Relaxed structures from a DFT study of interstitial O near the interface of amorphous Al2O3 on amorphous SiO2

They can include metastable forms and reference structures, such as a clean host or a free molecule. Learned potentials proposed many of the starting structures, and made any amorphous part.

A periodic cell (Al52O149Si35), relaxed in r2SCAN:
236
Lattice="11 0 0 0 11 0 0 0 24.3453" pbc="T T T"
Al 5.46 0.926 0.121
O 2.936 6.364 0.109
Al 2.429 8.211 0.085
O 4.058 2.086 0.185
Al 2.476 3.037 0.263
Si 7.104 7.317 0.254
O 1.047 1.998 0.417
O 4.233 8.675 0.39
Si 8.879 5.09 0.455
Al 5.926 4.69 0.648
O 2.355 10.143 0.64
Al 0.962 0.223 0.749
Al 10.553 2.803 0.931
O 9.451 1.554 1.227
O 7.625 4.311 1.209
O 6.043 6.45 1.187
Al 9.83 7.733 1.216
O 8.056 8.234 1.256
O 3.389 1.845 1.517
O 2.72 4.203 1.632
Al 3.852 10.015 1.59
O 5.205 0.16 1.718
O 9.575 5.997 1.663
O 1.825 7.742 1.722
Al 2.432 6.008 1.907
O 5.408 3.968 2.154
O 0 3.601 2.476
O 0.679 10.792 2.494
Al 8.529 1.221 2.594
O 10.495 8.524 2.577
Al 3.898 3.261 2.695
Al 1.298 9.064 2.804
Al 7.397 9.071 2.819
O 7.517 10.806 2.78
Al 5.437 6.739 2.905
Al 7.123 4.044 3.031
Al 10.302 5.163 3.049
O 5.806 8.418 2.975
O 3.728 6.351 3.148
O 7.144 2.226 3.187
O 3.105 9.774 3.165
Al 5.915 0.868 3.271
O 1.306 5.481 3.427
O 4.519 1.967 3.826
Al 1.2 3.603 3.812
O 8.783 4.295 3.757
Al 0.357 0.699 3.935
O 6.39 5.576 3.925
O 9.692 1.336 3.95
O 1.646 1.88 4.088
O 8.373 8.43 4.111
O 2.968 3.874 4.273
O 10.039 6.32 4.306
Al 10.175 8.04 4.323
O 0.975 8.507 4.486
Al 2.904 5.71 4.664
Al 3.902 10.151 4.674
O 5.571 10.753 4.666
Al 3.264 2.142 5.096
Al 9.454 2.45 5.295
O 10.988 3.463 5.287
Al 9.059 5.259 5.363
O 0.262 10.789 5.479
O 3.531 8.716 5.643
O 3.05 0.387 5.662
O 4.317 5.625 5.741
Al 6.142 5.937 5.728
Al 7.848 8.227 5.808
O 7.929 6.408 6.032
Al 1.832 8.268 5.967
O 8.482 3.669 6.131
O 1.947 6.533 6.138
O 7.968 10.052 6.143
Al 6.483 0.021 6.216
O 6.04 7.72 6.151
O 9.83 8.346 6.193
Al 9.684 10.46 6.428
Al 1.605 0.075 6.613
O 9.607 1.309 6.638
O 6.591 1.667 6.582
O 3.513 2.911 6.705
O 10.28 5.524 6.698
Al 4.691 8.503 6.935
Al 10.963 3.984 7.004
O 6.08 4.566 6.958
Al 7.135 3.171 7.133
Al 4.316 4.534 7.225
O 5.574 9.988 7.257
O 1.66 9.448 7.379
O 1.552 4.224 7.644
Al 9.83 6.959 7.612
O 1.285 1.43 7.681
Al 1.853 5.94 7.871
O 10.07 10.544 8.17
Al 10.525 1.343 8.306
Al 2.507 2.789 8.251
O 3.574 5.89 8.305
O 10.151 3.14 8.354
O 0.46 6.966 8.463
O 8.76 8.145 8.522
O 3.984 8.764 8.568
O 8.72 5.716 8.741
O 7.367 3.314 8.935
O 4.248 3.629 8.961
Al 2.405 9.374 9.037
Al 5.688 9.632 9.005
Al 8.908 9.743 9.218
Al 8.986 4.069 9.329
O 7.297 10.419 9.317
Al 7.742 7.015 9.401
O 6.218 7.937 9.616
O 5.033 0.155 9.702
Al 5.834 3.664 9.811
O 1.918 2.727 9.929
O 2.401 10.862 9.969
Al 3.735 5.342 10.106
O 1.768 5.451 10.105
O 10.825 1.064 10.159
Al 0.676 6.872 10.24
O 1.885 8.203 10.323
O 5.627 5.305 10.372
Al 6.652 0.678 10.503
Al 1.565 1.246 10.82
O 9.513 9.898 10.82
O 8.282 1.258 10.904
O 9.79 4.17 10.875
O 5.908 2.431 11.091
O 7.778 6.756 11.133
O 4.003 6.867 11.12
Al 4.015 10.847 11.1
Si 9.641 0.446 11.186
Al 5.862 6.986 11.218
O 10.317 7.27 11.171
Al 1.517 3.969 11.251
Si 2.94 7.988 11.625
O 3.318 4.163 11.663
O 3.704 9.331 11.853
O 5.802 10.942 11.928
O 3.07 0.989 12.063
Si 9.054 7.093 12.138
O 0.939 2.392 12.189
O 7.595 4.001 12.208
Si 9.176 4.309 12.373
O 0.902 5.011 12.541
Si 6.433 2.99 12.585
O 10.18 0.645 12.697
O 2.014 7.41 12.793
O 6.021 7.789 12.779
O 9.258 5.769 13.038
O 8.591 8.277 13.127
Si 10.78 2.027 13.31
O 5.309 3.902 13.31
Si 3.701 4.043 13.262
O 9.731 3.22 13.398
Si 6.093 0.268 13.489
O 6.852 1.718 13.495
Si 1.633 6.006 13.552
Si 3.236 1.118 13.698
Si 7.096 8.438 13.785
O 3.118 2.705 13.991
O 3.055 5.317 14.028
O 6.906 10.044 14.104
O 4.652 0.513 14.176
O 2.126 0.227 14.441
O 0.656 6.415 14.746
O 0.15 1.758 14.848
O 7.065 7.75 15.245
Si 1.064 0.657 15.593
O 0.253 10.401 16.149
Si 10.982 6.546 16.192
O 9.8 5.46 16.432
O 10.348 8.021 16.421
O 1.848 1.349 16.797
Si 6.878 7.873 16.84
O 5.402 7.329 17.211
O 1.156 6.313 17.264
O 7.1 9.449 17.288
Si 10.696 9.36 17.257
O 8.166 1.214 17.594
O 7.801 6.756 17.56
O 1.759 3.782 17.651
Si 8.847 5.548 17.752
O 3.214 8.367 17.912
O 8.198 4.044 17.952
O 9.453 9.999 18.044
Si 1.902 2.256 18.112
Si 7.974 10.615 18.068
Si 1.883 5.276 18.245
O 3.437 5.735 18.27
Si 4.234 7.158 18.281
O 0.721 8.996 18.435
Si 8.019 2.546 18.584
O 3.333 2.008 18.829
O 9.767 6.098 18.974
Si 2.21 9.007 18.999
O 0.772 1.773 19.191
O 6.533 2.306 19.223
O 2.62 10.524 19.275
O 7.3 10.789 19.544
O 1.129 5.26 19.688
O 9.069 2.453 19.84
O 4.751 7.318 19.825
Si 3.346 0.801 19.915
Si 6.347 0.969 20.146
O 4.848 0.409 20.221
Si 10.69 5.769 20.267
O 2.348 8.098 20.336
Si 0.824 1.435 20.797
Si 3.685 7.503 21.045
O 9.745 4.731 21.057
O 0.001 0.129 21.242
O 2.408 1.267 21.174
Si 9.597 3.163 21.214
O 10.997 6.871 21.369
O 0.084 2.631 21.584
O 6.643 1.361 21.657
O 3.443 6.131 21.847
O 4.28 8.598 22.073
O 9.957 9.014 22.138
O 8.564 2.892 22.423
Si 10.156 10.559 22.521
Si 0.025 7.885 22.617
O 8.721 0.278 22.703
Si 7.748 1.551 22.802
O 1.537 8.318 22.962
O 2.466 4.062 23.23
Si 3.451 5.324 23.251
Si 5.076 9.076 23.361
O 5.258 10.64 23.37
O 6.46 8.233 23.48
O 4.965 4.822 23.607
O 8.012 6.153 23.903
O 10.892 10.609 23.934
O 10.451 7.354 24.035
O 6.923 1.763 24.178
O 10.008 4.128 24.284

A periodic cell (Al52O149Si35), relaxed in r2SCAN:
236
Lattice="11 0 0 0 11 0 0 0 24.3453" pbc="T T T"
Al 5.239 1.13 0.112
Al 2.426 8.354 0.09
Al 2.385 2.987 0.19
O 2.851 6.364 0.209
Si 7.083 7.314 0.249
O 0.985 1.963 0.401
Si 8.896 5.117 0.427
O 4.222 8.727 0.369
Al 6.012 4.495 0.473
O 3.822 2.072 0.629
O 2.391 10.266 0.617
Al 0.907 0.208 0.757
Al 10.457 2.779 0.889
O 6.062 6.391 1.144
O 9.405 1.48 1.2
O 7.685 4.286 1.176
Al 9.82 7.745 1.228
O 8.053 8.236 1.245
O 9.562 6.015 1.638
Al 3.86 10.034 1.619
O 5.15 0.252 1.715
O 1.865 7.951 1.73
O 2.578 3.832 1.796
Al 2.356 6.239 1.953
O 5.422 3.999 2.06
Al 4.064 2.956 2.239
O 10.878 3.542 2.422
O 0.615 10.843 2.499
Al 8.497 1.214 2.611
O 10.492 8.526 2.592
Al 5.416 6.698 2.841
Al 7.372 9.049 2.808
O 7.471 10.796 2.785
O 5.768 8.401 2.893
Al 1.252 9.165 2.868
Al 7.109 4.084 3.003
Al 10.282 5.147 3.022
O 1.146 5.542 3.039
O 7.093 2.241 3.134
O 3.675 6.378 3.174
O 3.072 9.876 3.181
Al 5.905 0.866 3.266
Al 1.456 3.691 3.261
O 4.39 1.983 3.667
O 8.734 4.368 3.717
Al 0.326 0.843 3.922
O 1.65 1.981 3.881
O 6.336 5.571 3.917
O 9.609 1.337 3.981
O 8.352 8.384 4.087
O 10.104 6.282 4.335
Al 10.166 8.006 4.327
O 2.748 4.048 4.46
O 0.955 8.545 4.512
Al 3.846 10.275 4.697
O 5.532 10.816 4.676
Al 3.003 5.747 4.777
Al 3.145 2.322 5.015
Al 9.415 2.381 5.404
O 10.889 3.324 5.397
Al 9.091 5.199 5.362
O 0.243 10.882 5.46
O 2.977 0.523 5.617
O 3.53 8.795 5.628
Al 6.187 5.938 5.742
O 4.379 5.703 5.823
Al 7.857 8.217 5.797
O 7.964 6.392 6.02
Al 1.842 8.32 5.973
O 8.387 3.644 6.088
O 1.969 6.581 6.128
O 6.072 7.733 6.142
O 7.959 10.041 6.112
Al 6.486 0.028 6.221
O 9.819 8.351 6.183
Al 9.68 10.425 6.441
Al 1.579 0.139 6.602
O 6.543 1.668 6.601
O 9.496 1.238 6.733
O 3.524 2.947 6.704
O 10.28 5.485 6.726
Al 4.704 8.515 6.899
Al 10.976 3.937 7.017
O 6.087 4.589 7.011
Al 7.101 3.166 7.156
Al 4.328 4.548 7.268
O 5.579 9.992 7.255
O 1.664 9.501 7.361
Al 9.808 6.921 7.614
O 1.259 1.453 7.707
O 1.546 4.237 7.678
Al 1.836 5.949 7.852
O 10.11 10.483 8.186
Al 10.498 1.316 8.332
Al 2.506 2.804 8.251
O 3.544 5.888 8.334
O 10.131 3.115 8.372
O 0.453 6.974 8.457
O 8.749 8.123 8.52
O 3.98 8.754 8.536
O 8.707 5.699 8.756
O 7.356 3.297 8.959
O 4.245 3.631 8.984
Al 2.41 9.384 9.018
Al 5.695 9.617 8.996
Al 8.92 9.716 9.227
Al 8.98 4.05 9.341
O 7.309 10.403 9.313
Al 7.731 7 9.41
O 6.21 7.928 9.625
O 5.043 0.133 9.706
Al 5.828 3.659 9.835
O 1.916 2.732 9.938
O 2.412 10.862 9.966
Al 3.715 5.34 10.124
O 10.822 1.038 10.177
O 1.748 5.458 10.158
Al 0.67 6.883 10.235
O 1.883 8.214 10.311
O 5.618 5.301 10.396
Al 6.658 0.659 10.504
Al 1.569 1.243 10.812
O 9.501 9.875 10.84
O 8.283 1.24 10.918
O 9.787 4.159 10.889
O 5.905 2.415 11.106
O 7.773 6.755 11.145
O 3.996 6.873 11.123
Al 4.016 10.836 11.098
Si 9.638 0.423 11.204
Al 5.852 6.98 11.226
O 10.315 7.261 11.183
Al 1.507 3.963 11.267
Si 2.926 7.99 11.62
O 3.316 4.159 11.677
O 3.683 9.333 11.873
O 5.81 10.92 11.933
O 3.091 1.003 12.047
Si 9.051 7.083 12.149
O 0.935 2.37 12.194
O 7.591 3.99 12.223
Si 9.174 4.297 12.384
Si 6.434 2.972 12.596
O 0.901 4.964 12.596
O 10.17 0.629 12.718
O 1.995 7.389 12.776
O 6.01 7.777 12.793
O 9.258 5.758 13.049
O 8.584 8.258 13.151
Si 10.777 2.015 13.314
O 5.31 3.88 13.328
Si 3.704 4.036 13.271
O 9.725 3.205 13.41
Si 6.093 0.252 13.492
O 6.857 1.699 13.506
Si 1.643 5.991 13.56
Si 3.242 1.117 13.68
Si 7.084 8.422 13.798
O 3.111 2.699 13.998
O 3.074 5.32 14.038
O 6.895 10.027 14.123
O 4.651 0.509 14.176
O 2.12 0.21 14.395
O 0.688 6.416 14.77
O 0.159 1.757 14.855
O 7.039 7.731 15.262
Si 1.087 0.647 15.564
O 0.275 10.399 16.139
Si 0.013 6.541 16.209
O 10.374 8.014 16.434
O 9.833 5.455 16.462
O 1.917 1.327 16.75
Si 6.879 7.855 16.856
Si 10.712 9.367 17.245
O 1.177 6.304 17.295
O 5.424 7.288 17.277
O 7.094 9.439 17.294
O 8.154 1.213 17.573
O 1.755 3.756 17.626
O 7.834 6.763 17.574
Si 8.878 5.558 17.775
O 3.2 8.29 17.908
O 8.231 4.049 17.977
O 9.46 10.007 18.017
Si 7.979 10.61 18.045
Si 1.936 2.228 18.066
Si 1.893 5.237 18.25
O 3.452 5.677 18.307
Si 4.234 7.109 18.32
O 0.731 9.032 18.438
Si 8.05 2.54 18.572
O 3.362 2.023 18.814
O 9.789 6.115 19.007
Si 2.23 9.01 18.969
O 0.81 1.694 19.13
O 2.713 10.52 19.158
O 6.577 2.317 19.253
O 7.328 10.785 19.534
O 1.128 5.191 19.689
O 9.125 2.403 19.807
Si 3.384 0.788 19.864
O 4.714 7.304 19.872
Si 6.379 0.961 20.135
O 4.88 0.423 20.221
Si 10.707 5.723 20.287
O 2.341 8.182 20.357
Si 0.858 1.406 20.74
O 9.709 4.693 21.039
O 2.429 1.188 21.134
Si 3.664 7.583 21.089
O 10.96 0.168 21.235
Si 9.677 3.118 21.166
O 0.082 6.742 21.447
O 0.201 2.674 21.483
O 6.69 1.308 21.663
O 3.351 6.251 21.934
O 10.057 8.943 22.033
O 4.32 8.703 22.056
O 8.728 2.711 22.411
Si 10.193 10.468 22.488
Si 0.09 7.837 22.622
O 8.694 0.064 22.715
Si 7.861 1.41 22.721
O 1.587 8.335 22.945
O 2.427 4.109 23.262
Si 3.392 5.394 23.304
Si 5.091 9.181 23.368
O 5.218 10.763 23.41
O 6.459 8.313 23.515
O 4.903 4.926 23.594
O 6.071 2.713 23.903
O 8.022 6.178 23.867
O 10.903 10.537 23.908
O 10.502 7.398 24.059
O 7.115 1.651 24.238
O 9.996 4.132 24.222

A periodic cell (Al52O149Si35), relaxed in r2SCAN:
236
Lattice="11 0 0 0 11 0 0 0 24.3453" pbc="T T T"
Al 2.45 3.074 0.073
O 2.888 6.364 0.138
Al 2.426 8.291 0.072
Al 5.32 0.967 0.221
Si 7.174 7.388 0.214
O 4.251 8.592 0.337
Si 8.946 5.13 0.41
O 1.125 1.994 0.462
Al 6.008 4.762 0.559
O 2.47 10.169 0.669
Al 1.053 0.212 0.768
Al 10.552 2.797 0.85
O 7.684 4.335 1.132
O 6.12 6.5 1.134
O 9.445 1.573 1.195
Al 9.879 7.74 1.24
O 8.119 8.281 1.238
O 4.004 1.893 1.257
O 2.654 3.993 1.656
O 9.614 6.004 1.659
O 1.853 7.84 1.72
Al 3.967 9.84 1.656
O 5.299 10.975 1.764
Al 2.443 6.133 1.896
O 5.47 4.115 2.09
O 10.992 3.629 2.365
O 0.711 10.835 2.507
Al 8.541 1.258 2.586
Al 4.081 3.236 2.595
O 10.524 8.538 2.604
Al 7.426 9.079 2.812
O 7.584 10.812 2.844
Al 5.491 6.734 2.861
O 5.813 8.433 2.902
Al 1.31 9.118 2.854
Al 7.166 4.077 2.982
O 7.117 2.247 3.115
Al 10.307 5.128 3.055
O 3.768 6.382 3.094
Al 1.54 3.666 3.205
O 3.119 9.748 3.197
Al 5.962 0.807 3.259
O 1.374 5.51 3.287
O 4.507 1.899 3.712
O 8.787 4.338 3.707
Al 0.369 0.821 3.918
O 9.678 1.375 3.948
O 1.681 2.006 3.914
O 6.413 5.595 3.913
O 3.133 3.922 4.136
O 8.374 8.364 4.091
O 10.137 6.277 4.337
Al 10.193 8.007 4.335
O 0.982 8.529 4.514
Al 2.967 5.708 4.63
Al 3.9 10.189 4.696
O 5.58 10.746 4.684
Al 3.237 2.207 5.003
Al 9.451 2.383 5.386
O 10.912 3.354 5.397
Al 9.105 5.193 5.369
O 0.261 10.867 5.455
O 3.006 0.451 5.599
O 4.341 5.658 5.735
Al 6.177 5.923 5.723
O 3.551 8.738 5.654
Al 7.864 8.197 5.799
O 7.971 6.378 6.018
Al 1.86 8.269 5.971
O 8.391 3.628 6.069
O 1.962 6.523 6.092
O 7.972 10.018 6.129
Al 6.497 0 6.233
O 6.07 7.701 6.155
O 9.838 8.339 6.186
Al 9.694 10.412 6.437
Al 1.599 0.1 6.599
O 6.53 1.645 6.608
O 3.467 2.958 6.634
O 9.518 1.23 6.708
O 10.28 5.48 6.736
Al 4.712 8.481 6.936
Al 10.973 3.933 7.031
O 6.064 4.57 6.968
Al 7.095 3.153 7.132
Al 4.301 4.542 7.21
O 5.585 9.964 7.268
O 1.672 9.468 7.36
Al 9.812 6.922 7.617
O 1.276 1.426 7.697
O 1.542 4.223 7.689
Al 1.835 5.937 7.823
Al 2.508 2.791 8.249
O 10.108 10.479 8.183
Al 10.508 1.304 8.325
O 3.546 5.879 8.304
O 10.122 3.099 8.367
O 0.464 6.968 8.446
O 8.746 8.119 8.518
O 3.978 8.745 8.561
O 8.702 5.692 8.749
O 7.339 3.298 8.935
O 4.229 3.592 8.922
Al 2.404 9.373 9.03
Al 5.687 9.613 9.013
Al 8.911 9.715 9.223
Al 8.965 4.04 9.332
O 7.3 10.401 9.32
Al 7.727 6.994 9.404
O 6.206 7.919 9.622
O 5.027 0.129 9.712
Al 5.801 3.646 9.801
O 1.912 2.719 9.937
O 2.402 10.854 9.975
Al 3.697 5.349 10.116
O 1.752 5.452 10.148
O 10.816 1.035 10.172
Al 0.669 6.872 10.227
O 1.874 8.206 10.322
O 5.588 5.288 10.365
Al 6.645 0.661 10.506
Al 1.559 1.236 10.822
O 9.496 9.875 10.833
O 8.273 1.24 10.916
O 9.778 4.152 10.876
O 5.888 2.417 11.088
O 7.759 6.733 11.136
O 3.986 6.867 11.13
Al 4.004 10.832 11.113
Si 9.629 0.422 11.2
Al 5.844 6.969 11.223
O 10.298 7.247 11.154
Al 1.498 3.958 11.264
Si 2.914 7.983 11.635
O 3.304 4.154 11.67
O 3.678 9.323 11.88
O 5.791 10.928 11.934
O 3.057 0.973 12.079
Si 9.042 7.074 12.132
O 0.922 2.374 12.193
O 7.577 3.993 12.199
Si 9.16 4.292 12.37
Si 6.416 2.981 12.579
O 0.884 4.971 12.583
O 10.167 0.625 12.712
O 1.979 7.388 12.79
O 6.013 7.775 12.785
O 9.249 5.753 13.036
O 8.584 8.261 13.122
Si 10.763 2.014 13.312
O 5.298 3.897 13.311
Si 3.689 4.039 13.268
O 9.702 3.198 13.396
Si 6.085 0.259 13.493
O 6.838 1.712 13.494
Si 1.613 5.989 13.57
Si 3.228 1.112 13.713
Si 7.092 8.428 13.785
O 3.111 2.7 13.999
O 3.047 5.315 14.037
O 6.902 10.034 14.104
O 4.646 0.504 14.186
O 2.125 0.233 14.484
O 0.646 6.403 14.776
O 0.139 1.766 14.853
O 7.074 7.746 15.251
Si 1.046 0.673 15.615
Si 10.949 6.556 16.21
O 0.221 10.419 16.163
O 10.316 8.035 16.426
O 9.766 5.473 16.467
O 1.801 1.372 16.834
Si 6.854 7.874 16.84
O 5.366 7.329 17.175
O 1.106 6.343 17.306
Si 10.659 9.376 17.263
O 7.063 9.452 17.296
O 8.129 1.225 17.642
O 7.765 6.765 17.592
O 1.697 3.81 17.676
Si 8.809 5.551 17.784
O 3.182 8.389 17.887
O 8.155 4.048 17.983
Si 1.842 2.285 18.145
O 9.412 10.005 18.054
Si 7.93 10.617 18.087
Si 1.841 5.301 18.272
O 3.397 5.758 18.278
Si 4.202 7.178 18.252
O 0.691 9.021 18.44
Si 7.98 2.556 18.632
O 3.269 2.063 18.882
O 9.718 6.075 19.026
Si 2.19 9.047 18.975
O 0.705 1.804 19.221
O 2.599 10.568 19.23
O 6.502 2.311 19.285
O 7.238 10.775 19.557
O 1.104 5.28 19.726
O 4.746 7.357 19.785
Si 3.295 0.829 19.937
O 9.027 2.484 19.893
Si 6.31 0.961 20.19
O 4.794 0.448 20.264
Si 10.661 5.774 20.31
O 2.356 8.168 20.33
Si 0.746 1.421 20.814
Si 3.708 7.59 21.016
O 9.749 4.735 21.142
O 10.912 0.11 21.231
O 2.33 1.243 21.196
Si 9.541 3.168 21.286
O 10.971 6.912 21.378
O 6.641 1.293 21.703
O 0.015 2.589 21.659
O 3.451 6.244 21.855
O 4.35 8.679 22.014
O 9.919 9.023 22.244
O 8.483 2.899 22.48
Si 0.036 7.908 22.639
Si 10.136 10.579 22.574
O 8.717 0.304 22.835
Si 7.686 1.542 22.892
O 1.553 8.37 22.94
O 2.387 4.198 23.147
Si 3.435 5.407 23.228
Si 5.096 9.122 23.347
O 5.173 10.686 23.437
O 6.513 8.324 23.464
O 4.935 4.894 23.596
O 8.082 6.215 23.865
O 10.979 10.657 23.927
O 3.99 2.234 24.118
O 10.544 7.347 24.077
O 6.828 1.762 24.245
O 10.06 4.157 24.213

A periodic cell (Al52O149Si35), relaxed in r2SCAN:
236
Lattice="11 0 0 0 11 0 0 0 24.3453" pbc="T T T"
Al 2.424 2.878 0.004
Al 2.144 8.9 -0.001
Al 5.554 1.068 0.114
O 0.902 2.016 0.163
O 3.965 8.985 0.245
Si 6.998 7.41 0.258
Si 8.716 5.182 0.448
O 2.995 6.156 0.386
O 2.151 10.606 0.628
Al 10.45 2.875 0.742
Al 5.748 4.702 0.685
Al 0.447 0.384 0.82
O 4.954 2.828 0.884
O 9.683 1.379 1.23
O 7.48 4.371 1.19
O 5.975 6.534 1.185
Al 9.767 7.767 1.201
O 8.01 8.324 1.223
Al 3.67 10.273 1.542
O 1.802 8.16 1.595
O 5.052 0.332 1.691
O 2.614 3.363 1.7
O 9.436 6.047 1.663
Al 2.363 6.515 1.938
O 10.872 3.575 2.317
O 5.338 4.495 2.432
Al 8.501 1.276 2.527
Al 4.094 3.315 2.633
O 10.464 8.541 2.567
O 0.501 10.923 2.582
O 7.448 10.871 2.714
Al 7.359 9.111 2.818
O 1.213 5.523 2.878
Al 5.428 6.741 2.938
Al 1.187 9.274 2.858
O 7.077 2.336 3.023
Al 10.305 5.181 2.965
O 5.782 8.445 2.986
Al 1.492 3.662 3.065
Al 7.131 4.213 3.074
O 3.009 9.976 3.14
Al 5.892 0.927 3.22
O 3.633 6.587 3.234
O 4.451 2.007 3.741
O 8.783 4.394 3.71
Al 0.255 0.94 3.991
O 9.525 1.403 3.98
O 1.599 2.071 3.976
O 2.99 4.058 4.13
O 6.503 5.757 4.056
O 8.357 8.435 4.089
O 10.17 6.303 4.309
Al 10.159 8.039 4.311
O 0.956 8.577 4.479
Al 3.86 10.281 4.643
O 5.544 10.844 4.638
Al 3.057 5.764 4.735
Al 3.14 2.292 5.011
Al 9.337 2.404 5.432
O 10.829 3.308 5.435
Al 9.131 5.235 5.35
O 0.214 10.927 5.481
O 2.979 0.515 5.603
O 3.547 8.802 5.583
O 4.41 5.69 5.804
Al 6.242 5.994 5.837
Al 7.875 8.274 5.809
Al 1.857 8.319 5.927
O 8.331 3.708 6.074
O 8.065 6.465 6.122
O 1.982 6.565 6.069
O 7.938 10.085 6.118
Al 6.465 0.077 6.201
O 6.103 7.762 6.223
O 9.828 8.416 6.163
Al 9.667 10.441 6.449
Al 1.576 0.141 6.598
O 6.518 1.727 6.566
O 3.451 3.028 6.632
O 10.311 5.489 6.718
O 9.446 1.255 6.756
Al 4.701 8.57 6.883
Al 10.945 3.922 7.043
O 6.09 4.654 7.091
Al 7.082 3.204 7.178
O 5.55 10.055 7.246
Al 4.317 4.573 7.271
O 1.674 9.492 7.328
Al 9.742 6.905 7.586
O 1.251 1.46 7.702
O 1.51 4.242 7.691
Al 1.792 5.957 7.808
Al 2.49 2.824 8.25
O 10.108 10.49 8.189
Al 10.483 1.319 8.342
O 3.495 5.877 8.33
O 10.098 3.114 8.393
O 0.424 6.981 8.436
O 8.731 8.129 8.517
O 3.978 8.758 8.517
O 8.694 5.697 8.771
O 4.228 3.588 8.934
O 7.334 3.295 8.978
Al 2.401 9.38 9.003
Al 5.694 9.627 8.988
Al 8.918 9.72 9.23
O 7.307 10.411 9.305
Al 8.955 4.049 9.372
Al 7.72 7.01 9.424
O 6.2 7.94 9.644
O 5.037 0.133 9.705
Al 5.786 3.649 9.835
O 1.892 2.743 9.933
O 2.401 10.863 9.943
Al 3.666 5.363 10.139
O 10.811 1.036 10.182
O 1.715 5.469 10.183
Al 0.636 6.893 10.217
O 1.86 8.219 10.301
O 5.566 5.293 10.39
Al 6.651 0.655 10.511
Al 1.562 1.248 10.803
O 9.492 9.875 10.845
O 8.274 1.238 10.928
O 9.78 4.156 10.909
O 5.887 2.402 11.105
O 3.972 6.89 11.122
Al 4.005 10.832 11.088
Si 9.63 0.423 11.217
O 7.746 6.738 11.155
Al 5.829 6.975 11.241
O 10.282 7.255 11.18
Al 1.475 3.967 11.277
Si 2.892 7.997 11.622
O 3.296 4.157 11.666
O 3.648 9.341 11.877
O 5.801 10.897 11.93
O 3.083 1.014 12.018
O 0.92 2.369 12.19
O 7.579 3.969 12.229
Si 9.026 7.074 12.16
Si 9.159 4.288 12.403
Si 6.42 2.95 12.598
O 0.889 4.951 12.628
O 10.165 0.629 12.73
O 1.969 7.384 12.775
O 5.986 7.734 12.83
O 9.239 5.751 13.06
O 8.55 8.243 13.167
Si 10.775 2.016 13.324
O 5.294 3.86 13.321
Si 3.689 4.023 13.262
O 9.711 3.196 13.426
Si 6.065 0.225 13.496
O 6.832 1.673 13.507
Si 1.643 5.985 13.575
Si 3.211 1.105 13.657
Si 7.057 8.389 13.84
O 3.087 2.687 13.983
O 3.084 5.317 14.027
O 6.847 9.996 14.145
O 4.614 0.491 14.159
O 2.071 0.179 14.321
O 0.727 6.408 14.811
O 0.181 1.775 14.862
O 7.039 7.71 15.312
Si 1.07 0.605 15.528
O 0.177 10.4 16.08
Si 0.075 6.475 16.266
O 9.866 5.417 16.476
O 10.487 7.959 16.539
O 1.984 1.2 16.702
Si 6.903 7.774 16.92
O 1.218 6.122 17.336
O 5.474 7.135 17.337
Si 10.748 9.375 17.259
O 7.1 9.351 17.395
O 8.199 1.119 17.586
O 7.902 6.703 17.612
O 1.684 3.557 17.731
Si 8.925 5.474 17.801
O 3.158 8.009 17.831
O 8.293 3.96 17.951
Si 1.937 2.013 18.081
O 9.478 9.915 18.078
Si 7.998 10.538 18.117
Si 1.919 5.051 18.301
O 3.498 5.448 18.315
Si 4.241 6.905 18.326
O 0.872 9.217 18.389
Si 8.101 2.463 18.565
O 3.345 1.878 18.87
Si 2.351 8.916 18.881
O 0.827 1.285 19.048
O 3.168 10.288 19.014
O 9.822 5.948 19.076
O 6.61 2.29 19.205
O 7.355 10.779 19.603
O 9.161 2.303 19.813
O 1.189 5.081 19.753
Si 3.488 0.603 19.866
O 4.662 7.183 19.882
Si 6.458 1.01 20.203
Si 10.75 5.554 20.35
O 2.313 8.134 20.302
O 4.963 0.507 20.411
Si 0.863 1.105 20.678
O 2.401 0.757 21.078
O 9.804 4.496 21.133
Si 3.627 7.574 21.084
Si 9.826 2.908 21.177
O 10.844 0.033 21.302
O 0.398 2.522 21.28
O 0.108 6.598 21.497
O 6.862 1.531 21.656
O 4.272 8.79 21.944
O 3.322 6.327 22.038
O 9.957 8.764 22.041
O 9.132 2.332 22.52
Si 10.043 10.291 22.511
Si 0.054 7.726 22.623
O 8.529 10.817 22.694
Si 7.92 1.3 22.832
O 1.52 8.367 22.872
O 2.432 4.131 23.209
Si 4.986 9.253 23.293
O 5.31 10.792 23.331
Si 3.426 5.392 23.353
O 4.976 4.946 23.535
O 6.292 8.326 23.528
O 7.945 6.29 23.883
O 10.754 10.348 23.964
O 10.547 7.318 24.101
O 7.191 1.58 24.237
O 4.103 2.135 24.189
O 9.775 4.188 24.202
